Calculated properties

According to revPBE, rhombohedral In₄AlN₃Sb₂ (space group R3m, rhombohedral) has a formation energy of -0.07 eV atom⁻¹.

According to PBE+D3(BJ), rhombohedral TaReS₂Se₂ (space group R3m, rhombohedral) has a formation energy of -0.64 eV atom⁻¹.

According to PET-MAD-S 1.6 (machine-learned potential), trigonal PbCa₂F₆ (space group P3̄m1, trigonal) has a formation energy of -3.69 eV atom⁻¹.

According to vdW-DF-C09, Pt2Ni6GeSi3 (space group Pm) (remark: doubtful: it includes the strain energy of another functional's geometry) has a formation energy of -0.50 eV atom⁻¹.